First-principles data

In2GaPAs2 [No. 44]; DFT-PBE; a: 4.199 Å; lattice parameter b: 12.67 Å; c lattice constant: 5.971 Å; ρ: 5.020 g/cc; mean NN distance: 2.512 Å; shortest interatomic distance: 2.464 Å